Calculated properties

WIr<sub>2</sub>Rh in Cmcm, orthorhombic
functional: DFT-LDA
remark: doubtful: it includes the strain energy of another functional's geometry
WIr<sub>3</sub>–WRh<sub>3</sub> mixing energy (P63/mmc endmembers as reference): -7.142 meV per atom